1. wurtzite ZnO [P63mc], Mn on Zn's site, charge 0, spin 5/2, about C3v symmetry: HSE spin population summed over all Mn atoms 4.63 electrons, spin population summed over all O atoms 0.32 electrons, spin population summed over all Zn atoms 0.05 electrons